DFT-HSE06 gives MgCd$_2$Se$_2$Te (space group Cm) (lattice fixed to that of MgZn$_2$Se$_2$Te) a calculated bandgap energy of 2.25 eV.
DFT-HSE06 predicts that Pd4Ge (space group Cmmm) has a formation energy of -0.49 eV/atom.
DFT-PBEsol gives AgAl3Sb2Te2 (space group P-4m2) a lowest ω$_{opt}$(Γ) (< 0 if imaginary) of 33.17 1/cm.
DFT-r2SCAN gives BeZnGe2Bi4 (space group I-4) a volume of 29.8 Å^3/atom.
mTASK gives RbAuSe$_2$ (space group P4/mbm) a hole effective mass (harmonic mean over directions) of 3.728 m_e.
DFT-HSE06 predicts that Ti$_4$CdC$_2$P (space group P$\bar{6}$m2) has a volume of 13.6 Å^3/atom.
HSE12s gives Cs$_3$RbTlBr$_5$ (space group P1) a volume of 45.7 Å^3/atom.
DFT-r2SCAN gives Sc4AsS4 (space group I4/m) a unit cell dimension a of 8.352 Å, a length of lattice vector c of 5.219 Å, a theoretical density of 3.493 g/cm3 and an average nearest-neighbor distance of 2.592 Å.